First-principles data

Ba4BiAsO (Cmcm) by r2SCAN+rVV10 -> electrons per atom (filled shells, As 4s) 1.8, band centre from the valence band top (filled shells, As 4s) -8.95 eV, electrons per atom (filled shells, As 4p) 4.8, band centre from the valence band top (filled shells, As 4p) -0.96 eV, electrons per atom (filled shells, O 2p) 5.3, band centre from the valence band top (filled shells, O 2p) -2.85 eV
Sr2Cu6ZnAl (C2/m) by r²SCAN -> resistivity times mean free path along worst axis 23.3 ×10⁻¹⁶ Ω m²
La3MgN3 (P4/mmm) by r²SCAN -> magnetisation 0.022 T, spin polarisation at Fermi level -59 %
LaIrAs2 (R-3m), iridium-193 Mössbauer spectra by r²SCAN -> isomer shift against Ir metal (Ir) -0.69 mm/s
KGaSnS4 (P-1) by r2SCAN+rVV10 -> energy above hull 31 meV/atom, cohesive energy 3.73 eV/atom, density 3.13 g/cm³, formation energy with spin-orbit coupling -0.906 eV/atom; vs experiment: KGaSnS4 (cubic, Pa-3): density = 3.19 g/cm³ (single crystal, calculated from X-ray cell)
TiNbPdZn (P4mm) by r²SCAN -> resistivity times mean free path along worst axis 19.1 ×10⁻¹⁶ Ω m², spin polarisation of current 14 %
MgIrIn2 (Cmcm) by r²SCAN -> reflectance (450 nm) 46 %, reflectance (550 nm) 52 %, reflectance (633 nm) 55 %, reflectance (650 nm) 57 %
HoH3 (P-3c1) by r²SCAN -> interband ε2 (0.5 eV) 0.00, interband ε2 (0.75 eV) 0.00, interband ε2 (1 eV) 0.00, interband ε2 (1.25 eV) 0.00, interband ε2 (1.5 eV) 0.01, interband ε2 (2 eV) 0.57
La5MgAl3 (P63/mcm) by r²SCAN -> resistivity times mean free path along worst axis 29.0 ×10⁻¹⁶ Ω m²
GdBi3O4Br4 (P4mm) by HSE -> calculated least direct gap 3.34 eV, calculated band gap with spin-orbit coupling 2.53 eV
CsSn2(AsO4)3 (R-3c) by r²SCAN -> distance to the next valence band 0.00 eV
Ru2CuZn (P4mm) by r²SCAN -> field gradient Vzz (Cu) 1.36 ×10²¹ V/m², field gradient's asymmetry (Cu) 0.00, quadrupole coupling size (Cu) 7.22 MHz, highest NQR line (Cu) 3.61 MHz, field gradient Vzz (Zn) -0.46 ×10²¹ V/m², field gradient's asymmetry (Zn) 0.00